Simulation summary

formula & symmetry & system & theory & remark & ²⁷Al isotropic hyperfine coupling constant [MHz] & ²⁷Al anisotropic hyperfine constant b (A∥ = a + 2b) [MHz] \\
\hline
alpha-Al2O3 & R-3c & Mg on Al's site next to N on O's site, charge +3, spin 1/2, about C1 symmetry, nucleus: Al with 5 O at 1.73 to 1.92 Å, 2.34 Å from the atom with the most spin & r2SCAN on HSE06 geometries & the isotropic part lacks core polarization & -1.45 & 1.16 \\
wurtzite AlN & - & Ir_{Al}, charge 0, spin 1, about C3v symmetry, nucleus: Al with 4 N at 1.85 to 1.89 Å, 3.16 Å from the atom with the most spin, mean of 6 alike & DD-PBE0 on HSE06 geometries & the isotropic part lacks core polarization & 6.80 & 0.66 \\